DFT results

[ωB97X-D3(BJ)] gaseous In(NH2)(NHtBu)2⁺, doublet, cation of: amidobis(tert-butylamido)indium: minimum center–ligand bond length r(In–N) = 1.966 Å, max. central atom-ligand distance d(In-N) = 2.242 Å, smallest ∠(N–In–N) = 102 deg, widest angle at indium between two In–N bonds = 152 deg